Calculated properties

formula, symmetry, system, method, remark, result
Si-Si bond-breaking attack of NH2O⁻(aq) on the SiH2(OH)-SiH3 cluster model of silicon, -, "explicit solvation by 3 further H2O, 1 mol dm⁻³ etchant, associative mechanism as an alternative to the lowest route found", DLPNO-CCSD(T)/CBS//B3LYP-D4 plus ωB97M-V/SMD solvation, this method missed its lab check, Gibbs energy barrier at 25 °C (largest rise from the reactants or any minimum reached first) 36.6 kJ/mol
clean Mo(110), -, "band of the in-plane vibration of H bonded to three Mo (the highest in wavenumber of 3 such; one mode per cell) at the reacting site after the step SiH3* → SiH2* + H* (earlier: SiH4 dissociates at its bond to H), A_cell = 1.1 nm²", PBEsol, such values missed their lab check in r2SCAN+rVV10; the product may have lower forms, harmonic wavenumber 930 cm-1
the gas-phase reaction Zn(C5Me5)2 → Zn(C5Me5) + C5Me5, -, -, a collision-limit estimate on r²SCAN-D4//PBE0-D3(BJ), not checked against measurements, log10 of an upper bound on the high-pressure rate constant in s⁻¹ (200 °C) -4.1; log10 of an upper bound on the high-pressure rate constant in s⁻¹ (300 °C) 0.1; log10 of an upper bound on the high-pressure rate constant in s⁻¹ (400 °C) 3.0
ZrSiO4, I41/amd, "Al-for-Si substitution (Al_Si), charge 0, spin 1/2, about Cs symmetry, nucleus: Si with 4 O at 1.62 to 1.63 Å, 3.55 Å from the atom with the most spin, mean of 2 alike", r²SCAN on HSE06 geometries, "a lower, rearranged state exists; the isotropic part lacks core polarization", isotropic ²⁹Si hyperfine coupling a 1.64 MHz; axial ²⁹Si hyperfine coupling b (A∥ = a + 2b) -0.26 MHz
phosphorus at the Σ13 (320) symmetric tilt boundary about the [001] axis in fcc copper, -, "solute in place of Cu, solute density per area 1.45 nm⁻²", LAK + Landauer transport, the same calculation in r2SCAN missed its lab check on pure metals' clean boundaries; may not be converged, specific resistance added to the clean boundary's 0.171 fΩ m²; specific resistance 0.291 fΩ m²; mean electron reflection probability 25.3 %; Landauer conductance per area 0.8681 ×10¹⁵ S/m²
Ru, P63/mmc, "decohesion at a (0001) layer of copper atoms substituting for ruthenium, 7.9 Cu atoms/nm² (1 per 2 primitive surface cells), charge-neutral supercell, cleaved between atomic layers 2.13 Å apart", RPBE on rescaled r²SCAN geometries, not checked against measurements; may be of another magnetic state, relaxed work of separation (both faces together) 3.90 J/m²
"Ir/Ag(100), single adatom at a close-packed step", -, -, r²SCAN+rVV10, "the adatom is metastable, as it's lower once it enters or rearranges the surface", energy at the step's foot relative to the terrace -0.503 eV
siloxane-reconstructed bare α-quartz SiO2(0001) after addition of HF at 4.9 nm⁻², -, "recoil ejection of SiF2 from the surface, COM kick to SiF2 along the outward normal, E_recoil = 17.77 eV, 2 Si-O bonds to slab, group's Si at depth 1.34 Å from topmost atom, A_cell = 1.44 nm², T = 0 K, one run", r²SCAN molecular dynamics, "may be off, as the trajectory didn't conserve energy well", gain in potential energy (at 214.95 fs) 13.65 eV; gain in potential energy (at 267.45 fs) 13.22 eV; gain in potential energy (at 325.45 fs) 11.89 eV
hafnium zirconium oxide (HfZrO4), Pc, "vacancy-vacancy pair (V_O–V_Zr), O site, CN = 2 Hf + 2 Zr, ⟨d⟩ = 2.19 Å, M = 0 μB (q = +2) and 1 μB (q = +1), metastable geometry for q = +1", HSE06, a lower electronic state was found; such values missed their lab check, "relaxation energy (charge +2, from the geometry of charge +1) 2.53 eV"
gallium arsenide (GaAs), -, "As-H pair (As_Ga–H_i), total magnetic moment 0 μB for q = +1 and 1 μB for q = 0, metastable configuration at q = +1", DD-r²SCAN, one charge is never the lowest (negative U), transition level above valence band (+1/0) 0.59 eV; transition level below conduction band (+1/0) 0.76 eV
glassy Si4O5N2, -, "reaction Si-N + H2 → Si-H + H-N of one molecule with one Si-N bond, cleavage of one typical 1.74 Å bond between the attacked Si (bonded to 2 O, 2 N) and N (bonded to 3 Si, at 115° and 126° to the cleaved bond)", r²SCAN+rVV10, "a learned potential made the glass; the highest of 3 saddles; rough, as the saddle's unstable mode wasn't resolved", zero-point correction to the transition-state energy (relative to the free gas and the empty glass) 0.23 eV
monoclinic (P21/c) ZrO2 with Ga on 6.25% of the cation sites and compensating vacancies on 1.56% of the O sites, -, "clamped to the polar phase's (001) plane at +1% biaxial strain, in its own lowest orientation, one quasi-random Zr30Ga2O63 cell", PBEsol, not checked against measurements, energy relative to the polar Pca21 film -44.6 meV per formula unit
amorphous phase of In-Ga-Zn-O with 2:1:3 cation stoichiometry, -, "O atom (neighbours Ga at 1.85 Å (which has 4 O), Zn at 2.06 Å (4 O), Zn at 2.13 Å (4 O), In at 2.17 Å (6 O); 2.68 Å from the defect) at an O vacancy with one H 2.2 Å away (charge -1; as H on metal; the missing O was bonded to 1 Ga and 2 Zn; the metals nearest to the vacant site are In at 1.6 Å, In at 1.8 Å, Ga at 2.5 Å, Zn at 2.6 Å and Zn at 3.2 Å)", r2SCAN, "such values missed their lab check; a learned potential made the glass; the structure isn't a minimum in HSE06; metals trap two of the electrons, and in HSE06 such forms are almost never as stable as charge +1; includes a lasting rearrangement of the glass", quadrupole coupling C_Q of ¹⁷O 2.55 MHz; field-gradient asymmetry η 0.81
In-Zn-O in the amorphous phase (In:Zn at. ratio 1:5), -, "Zn atom (bonded to 4 O; 3.56 Å from the defect) at an O vacancy (charge +2; the missing O was bonded to 2 In and 2 Zn; nearest metals Zn at 2.0 Å, In at 2.4 Å, Zn at 2.6 Å, In at 2.9 Å and Zn at 3.3 Å)", r2SCAN, such values missed their lab check; a learned potential made the glass, quadrupole coupling C_Q of ⁶⁷Zn 10.3 MHz; field-gradient asymmetry η 0.34
regular Zr-O bond near the interface of an orthorhombic Hf0.5Zr0.5O2(100) film on amorphous SiO2, -, "0.6 Å into the orthorhombic Hf0.5Zr0.5O2 from interface 1, total charge 0, reaction: Zr-O + H2 → Zr-H + H-O", HSE06, one path at one site in one model; not checked against measurements, energy of the initial state relative to the neutral site alone and H2 in the gas 0.19 eV; energy of the transition state relative to the neutral site alone and H2 in the gas 1.73 eV; energy of the final state relative to the neutral site alone and H2 in the gas 0.87 eV
gas-phase abstraction Hf(N(CH3)2)3Cp + OH → Hf(CH3NCH2)(N(CH3)2)2Cp + H2O, -, -, ωB97X-D3(BJ), -, reaction entropy at 298 K and 1 bar -1.0 J/(mol K); zero-point contribution to the reaction enthalpy 0.4 kJ/mol